According to r2SCAN, Zn on Ga's site in zinc-blende GaAs in F-43m has a Bader charge on Zn for defect charge state q = -1 of 0.57 e.
At the r2SCAN+rVV10 level, a top Zn atom (originally bonded to 4 F and 1 O) carrying 2 CH3COO (the surface has 2 F fewer) on fluorinated wurtzite ZnO(10-10), with 11.9 F per nm² (1.34 nm² cell) (remark: the surface is metastable, as it has a lower form) shows a Bader charge of the Zn atom of 1.40 e, a net Bader charge of all ligands of -1.33 e, a Δz(Zn), outward positive of 1.59 angstrom, a shortest Zn–surface bond length of 1.96 angstrom and a number of bonds anchoring the zinc atom to the surface that remain of 2.